First-principles data

## InLiO [P4/mmm], (110) surface, 4.1 Å film
DFT (LDA) results
electronic DOS in a window of about ±0.2 eV centered on the Fermi energy: 0.190 states/eV per atom

## ordered Sn0.5Ge0.5 [R-3m]
AM05 results
electronic DOS in a window of about ±0.2 eV centered on the Fermi energy: 0.186 states/eV per atom
⟨vF⟩: 5.232 10⁵ m/s

## CoNiGeSi [Pmc2_1], (010) facet, 5.9 Å film
DFT-PBE results
electronic DOS in a window of about ±0.2 eV centered on the Fermi energy: 0.532 states/eV per atom

## TiPdSi2 [Pmc2_1], (010) facet, 14.3 Å film
DFT-PBEsol results
electronic DOS in a window of about ±0.2 eV centered on the Fermi energy: 0.582 states/eV per atom

## Au5Ag [C2/m], (100) facet, 7.2 Å film
WC results
electronic DOS in a window of about ±0.2 eV centered on the Fermi energy: 0.365 states/eV per atom

## VNbSe4 [P2/m]
vdW-DF-cx results
electronic DOS in a window of about ±0.2 eV centered on the Fermi energy: 0.554 states/eV per atom
spin polarisation near the Fermi level: 11.82 %
maximum site-projected spin moment: 1.012 Bohr magnetons

## MoTiC2 [P-6m2]
DFT-PBE results
electronic DOS in a window of about ±0.2 eV centered on the Fermi energy: 0.398 states/eV per atom
⟨vF⟩: 5.731 10⁵ m/s

## Mo, slab model of the (110) surface, about 9 Å thick, with W for the outermost Mo
rSCAN results
electronic DOS in a window of about ±0.2 eV centered on the Fermi energy: 0.661 states/eV per atom

## MgZr3 [Pm-3m], (111) facet, 10.2 Å film
DFT-PBE results
electronic DOS in a window of about ±0.2 eV centered on the Fermi energy: 1.254 states/eV per atom

## MgLu [P-6m2], (11-20) facet, 8.2 Å film
DFT-PBEsol results
electronic DOS in a window of about ±0.2 eV centered on the Fermi energy: 1.559 states/eV per atom

## 2H-TaS2 [P63/mmc], sheet, 3 layers
MS2 results
electronic DOS in a window of about ±0.2 eV centered on the Fermi energy: 0.736 states/eV per atom

## NbSSe [R3m], 2D sheet, 1 layer
DFT-PBE results
electronic DOS in a window of about ±0.2 eV centered on the Fermi energy: 0.898 states/eV per atom